amorphous In-Zn-O with In:Zn = 1:5, O atom (bonded to 4 Zn; 2.85 Å from the defect) at an O vacancy holding two H (charge 0; as two H on metals; the missing O was bonded to 1 In and 3 Zn; nearest metals Zn at 2.0 Å, Zn at 2.1 Å, In at 2.4 Å, Zn at 2.6 Å and Zn at 2.6 Å) | DFT (r2SCAN) (remark: such values missed their lab check; a learned potential made the glass) | C_Q (e²qQ/h) of ¹⁷O: 1.65 MHz | η (EFG): 0.67
cherepanovite (RhAs), r2SCAN-optimized geometry with lattice parameters b < a < c | HSE06 + Boltzmann transport with a constant relaxation time (remark: the same calculation in r2SCAN missed its lab check on Hall coefficients for a constant mean free path; the mean Hall coefficient's sign depends on the scattering that is assumed) | low-field Hall coefficient R0 for H ∥ a at T = 295 K: 2.16 ×10⁻¹⁰ m³/C | ordinary Hall coefficient R0 at 295 K in a weak field parallel to b (negative for electron-like carriers): -0.606 ×10⁻¹⁰ m³/C | weak-field ordinary Hall constant at 295 K for a c-axis field (positive if hole-like): 11.5 ×10⁻¹⁰ m³/C | ordinary Hall effect (OHE) coefficient averaged over orientations at 295 K (weak field, negative for electrons): 4.36 ×10⁻¹⁰ m³/C
Mo(110), with half a layer of O in threefold hollows (2×1), O atom (in C6H15O3Si; bonded to C and Si, and to Mo of the surface) of reacted Si(OEt)4 (split into C6H15O3Si (on Mo and O) and C2H5O (on Mo)), coverage 0.89 per nm² | PBEsol ΔSCF on r2SCAN+rVV10 geometries (remark: not checked against measurements; other products may be lower) | core-level O 1s binding-energy shift (relative to O bonded to C and Si in gaseous Si(OEt)4, after adding the adsorbate-free surface's work function): 0.28 eV
amorphous In-Ga-Zn-O (In:Ga:Zn = 2:1:1), O atom (bonded to 2 In, 1 Ga and 1 Zn; 2.83 Å from the defect) at interstitial H (charge -1; as H on metal; nearest metals Zn at 1.6 Å, In at 1.8 Å, In at 3.2 Å, In at 3.4 Å and Ga at 3.5 Å) | LAK on r2SCAN geometries (remark: such values missed their lab check; a learned potential made the glass; usually not the lowest form at this charge; includes a lasting rearrangement of the glass; the sign means little, as η is near 1) | C_Q (e²qQ/h) of ¹⁷O: 2.84 MHz
decomposition of HCO* into CO* and H* over Si/Ti-terminated TiSi2(131) in the C54 phase (lattice constants ordered a < b < c) | rev-vdW-DF2 | d(C–H) at the transition state for the bond being cleaved: 1.65 Å | magnitude of the imaginary frequency at the transition state in the rigid-slab approximation: 940 cm^-1 | net Bader charge on the adsorbate in the activated complex: -1.43 e | zero-point vibrational energy correction to the forward reaction barrier: -0.13 eV
the gas-phase addition MoO2Br2 + NH3 → Mo(NH2O)(OH)Br2 | ωB97M-V on a saddle from the learned potential OrbMol-v2 (remark: not checked against measurements; DFT didn't confirm this saddle) | Eel(TS) − ΣE_el(isolated reactants) for the singlet path: 345.2 kJ mol⁻¹
near-interface N vacancy in SiO2/Si3N4, layer: amorphous Si3N4, distance from interface 1: 4.6 Å, bonded atoms: 3 Si | HISS (remark: one site in one model; the same calculation in HSE06 missed its lab check) | effective correlation energy U_eff at charge state -1: 0.85 eV
perovskite SrTiO3, (111) film at +2% biaxial strain, space group Cc, pseudocubic axes a ≤ b ≤ c | DFT-PBEsol (remark: not checked against measurements; functionals give different space groups; omits the quantum motion that keeps real SrTiO3 non-polar) | mean Ti polar displacement along the a axis: 0.100 Å | mean polar displacement Δ_Ti along b: 0.080 Å | mean polar off-centring of titanium along the c axis: 0.081 Å
amorphous In-Zn-O with In:Zn = 5:1, In atom (bonded to 5 O; 3.64 Å from the defect) at interstitial H (charge +1; as a hydroxyl; nearest metals In at 2.6 Å, In at 2.7 Å, In at 2.9 Å, In at 3.0 Å and In at 3.2 Å) | HSE06 on r2SCAN geometries (remark: such values missed their lab check, which had only other elements; a learned potential made the glass) | ¹¹⁵In C_Q: -203 MHz
acid-hydrolytic rupture of the Si–N linkage of Si(NH2)2F-NHSiH3 (a molecular model of silicon nitride) by H3O⁺ in aqueous media, no further explicit waters, etchant at 1 mol/L, associative path | LC-ωPBE-D3(BJ)/SMD//B3LYP-D4 (remark: this method missed its lab check; with so few waters the separated reactants lie too high, so the etchant seems too reactive) | relative Gibbs energy of the pre-reactive complex (25 °C, separated reactants as zero): -72.7 kJ mol⁻¹ | relative Gibbs energy of TS1 (Si-O bond forming and H transfer, 25 °C, separated reactants taken as zero): -12.5 kJ mol⁻¹ | relative Gibbs energy of intermediate 1 (adduct, 25 °C, separated reactants = 0): -141.2 kJ mol⁻¹ | Gibbs free energy of the second transition state (H transfer) relative to the separated reactants at 25 °C: -10.5 kJ mol⁻¹ | Gibbs energy ΔG of the 2nd intermediate (addition complex) relative to the infinitely separated reactants at 25 °C: -118.9 kJ mol⁻¹ | ΔG(TS3, Si–N cleavage) vs. separated reactants at 25 °C: -85.6 kJ mol⁻¹
Rh 3-atom cluster supported on TiN(111) with a complete O layer occupying the next layer of N sites, lowest-lying isomer found, unreacted with the support | DFT-PBEsol (remark: the same calculation in r2SCAN+rVV10 missed its lab check; rests on an intact structure that is metastable against reacting with the surface; an idealized termination) | energy released per atom when isolated adatoms aggregate into the cluster (positive if exothermic): 0.39 eV | single-atom removal energy, referenced to an isolated adatom on the surface: 1.17 eV | ΔE per atom relative to bulk metal: 3.00 eV | per-atom atomisation energy of the adsorbed cluster into gas-phase atoms, leaving the clean slab: 3.68 eV
a-InGaZnO4 cooled at a rate of 270 × 10¹² K/s, O atom (bonded to 2 In and 2 Ga; 3.92 Å from the defect) at an O vacancy (charge 0; the missing O was bonded to 1 In, 2 Ga and 1 Zn; nearest metals In at 1.2 Å, Ga at 1.7 Å, Ga at 2.3 Å, Zn at 2.6 Å and In at 3.6 Å) | HSE06 on r2SCAN geometries (remark: such values missed their lab check; a learned potential made the glass) | C_Q (e²qQ/h) of ¹⁷O: -1.81 MHz
C-type Y2O3, Sn_Y, lattice site of multiplicity 8 and Wyckoff letter a, bonded to 6 O, bond lengths averaging 2.28 Å | hybrid DFT (HSE06) | nearest-neighbour Sn–O distance, charge state +1: 2.12 Å | Sn off-site displacement, q = +1: 0.00 Å | nearest-neighbour Sn–O distance, charge state -3: 2.38 Å | Sn off-site displacement, q = -3: 0.75 Å
bare W(110), reaction Ta(NMe2)5 → Ta(NMe2)4* + NMe2* (Ta(NMe2)5 = pentakis(dimethylamido)tantalum) at a full inhibitor layer of aniline (bound by aniline → C6H6N* + ½ H2; 2.0 per nm²), 1.48 nm² cell | rev-vdW-DF2//r2SCAN+rVV10 (remark: not checked against measurements) | TS energy relative to separated reactants: 0.72 eV | surface reaction barrier starting from the adsorbed state: 1.67 eV | ΔE‡ shift of the TS level by the inhibitor (inhibited − uninhibited, best site on each): 2.75 eV
tetragonal (P42/nmc) HfO2 with Lu on 3.12% of the cation sites and Ta on 3.12% of the cation sites, stress-free, one quasi-random Hf30LuTaO64 cell | DFT (r2SCAN) (remark: the same calculation in r2SCAN+rVV10 missed its lab check; the tetragonal cell has distorted in this method) | relative energy with respect to the ferroelectric Pca2_1 phase: 74.1 meV per formula unit
bare Ir(111), ordered monolayer of the thiol C18H38S (R-SH → RS* + ½ H2, R = octadecyl), 4.49 molecules per nm², 2 per cell | rev-vdW-DF2 (remark: not checked against measurements) | surface work function prior to functionalisation: 5.79 eV
4H-SiC in P63mc, As on Si's site next to a vacancy of C, in its lowest form at each charge | DFT (r2SCAN) (remark: not checked against measurements) | defect relaxation volume for q = 0: 1.6 Å³ | formation energy sensitivity to equibiaxial tensile strain in the (001) plane for the defect with charge 0, ∂E_form/∂ε: 3 meV/% | minimum ∂E_form/∂ε over orientations, uniaxial tension along [100] with lateral relaxation, charge state 0: -71 meV/% | strain derivative of the defect formation energy for uniaxial stress along [100] (tensile strain positive), charge state 0, maximum over defect orientations: 146 meV/%
RhAl in Pm-3m, (210) surface, outer planes as cut: Al/Rh/Al/Rh at depths of 0.0/0.7/1.3/2.0 Å | RPBE//rev-vdW-DF2 (remark: not checked against measurements) | E_vac − EF: 4.0 eV
methyl-functionalized amorphous SiO2 (model of SiOCH) with 2.8 Si-CH3/nm² and 1.4 OH/nm², reaction BuCHCH2 → C6H12(CH3)* (in which the surface's Si-C bond parts, with what it took from the surface in brackets; BuCHCH2 = 1-hexene), 1.45 nm² supercell | r2SCAN+rVV10 (remark: one patch of a glass that a learned potential made; the slab may have a lower form) | transition-state Bader charge of the reacting Si atom: 3.05 e
V_O near the a-Al2O3/bixbyite-In2O3(001) interface, 7.2 Å into the bixbyite In2O3 from interface 2, total charge 0, reaction: the O vacancy + H2 → 2 H on its cations | DFT (r2SCAN) (remark: one path at one site in one model; an end point may not be fully relaxed; not checked against measurements) | activation energy of the reverse reaction: 1.30 eV
LuSi in Cmcm, Lu on Si's site paired with one Si vacancy | RPBE (remark: the same calculation in r2SCAN missed its lab check on diffusion in compounds; a lower path may exist) | migration energy along the b axis: 3.67 eV | activation energy for diffusion along b (formation + migration), stoichiometric crystal at 300 °C: 8.47 eV
HfN in Fm-3m, randomly placed Hf vacancies, 12.0 per 100 lattice sites, or 24% of the Hf sites, atoms at rest, averaged over directions | LDA + Kubo-Greenwood on PBEsol geometries (remark: not checked against measurements; over 15% unsure, as the sampled cells differ; the cells have too few levels near the Fermi level for a sure extrapolation; the true value may be far higher, owing to localization; it may even be an insulator) | residual resistivity ρ0: 1690 micro-ohm cm | residual resistivity per unit defect concentration: 140 μΩ cm per % of sites
Al3Ti in I4/mmm, interstitial Al, D022 structure | r2SCAN + defect scattering theory (remark: not checked against measurements; a host atom left its site as it relaxed) | Δρ0,avg/c in the dilute limit: 6.23 μΩ cm per at.% | specific residual resistivity along the a axis (dilute limit): 6.62 μΩ cm per at.% | dilute-limit defect resistivity per at.% for current along c: 5.45 μΩ cm per at.%
cuprite Cu2O, Cl_i | r2SCAN with HSE06 band edges (remark: a lower state may be missing; spin-orbit coupling matters here, and is left out; the carriers probably lie mostly on the host's atoms) | ε(-1/0) − Ev: 1.25 eV | Ec − ε(-1/0): 0.79 eV
ordered Si0.5Ge0.5 in F-43m, recoiling Si atom, primary knock-on atom with 4 bonds to Ge, initial kinetic energy 11.9 eV, directed along [0.27 -0.77 1], 48° from head-on with a bonded neighbor, aimed 1.0 Å wide of the Si atom 3.8 Å ahead, one 144-atom simulation at 0 K | r2SCAN molecular dynamics | primary knock-on atom (PKA) kinetic energy Ek at a simulation time of 416.84 fs: 0.13 eV
rutile TiO2/SiO2 (100) superlattice, 3/3 cation-layer period, stress-free, P2/m symmetry, axes of the parent rutile cell | PBEsol on r2SCAN+rVV10 geometries (remark: this method missed its lab check) | optical dielectric constant ε_opt (E ∥ a): 5.08 | electronic dielectric constant ε∞ along b: 5.28 | ε^∞_cc: 6.56
the reaction MoCl* → Mo* + Cl* on Si-terminated tetragonal MoSi2(112) | harmonic transition-state theory on r2SCAN+rVV10//rev-vdW-DF2 (remark: the same calculation in rev-vdW-DF2 missed its lab check on barriers) | log10 of the rate constant of the forward reaction in s⁻¹ at 200 °C: -0.2 | log10 of the rate constant of the forward reaction in s⁻¹ at 300 °C: 2.0 | log10 of the rate constant of the forward reaction in s⁻¹ at 400 °C: 3.5 | common logarithm of the rate constant of the back reaction in s⁻¹ per site, at 300 °C and unit coverages: 7.8
Al–ligand bond scission in adsorbed Al(N(CH3)2)3I yielding surface-bound Al(N(CH3)2)2I and N(CH3)2 fragments on Al/Sc-terminated Al3Sc(111) | r2SCAN+rVV10//rev-vdW-DF2 (remark: the same calculation in rev-vdW-DF2 missed its lab check) | activation barrier relative to the adsorbed reactant: 0.62 eV
Si(111) with a monolayer of H (one on each outermost Si atom), etch step (*Si)SiH2Cl + HCl(g) → *SiH + SiH2Cl2(g) (HCl breaking the last Si-Si back bond), 1.15 nm² surface cell | HSE06-D3(BJ)//r2SCAN+rVV10 with a CCSD(T) cluster correction (remark: not checked against measurements) | binding energy of the reactant to the surface (negative if bound): -0.20 eV | reaction energy from separated reactants to separated products: -0.54 eV | final-state energy relative to the separated reactants (products still adsorbed): -0.82 eV | desorption energy of the gas-phase product: 0.28 eV
aqueous conversion of [CdF3(H2O)2]⁻ (distorted trigonal bipyramidal, singlet) to [CdF3(H2O)]⁻ (tetrahedral, singlet), balanced with H2O(l) | LC-ωPBE-D3(BJ)/SMD//B3LYP-D4 with no outer waters (remark: not checked against measurements) | standard Gibbs free energy change at 25 °C: -6.7 kJ mol⁻¹
rhombohedral GeTe, Cl_Te, atoms exchanged with reservoirs of the pure elements | rev-vdW-DF2 with HSE06 band edges (remark: not checked against measurements) | formation energy (EF = Eg/2): -0.33 eV | equilibrium charge state for a mid-gap Fermi level: 1 e
gas-phase reaction Al(iPr-amd)I2 → AlI2 + iPr-amd, iPr-amd: N,N'-diisopropylacetamidinate | r2SCAN-D4//PBE0-D3(BJ) (remark: not checked against measurements) | ΔrH(298 K): 482.4 kJ mol⁻¹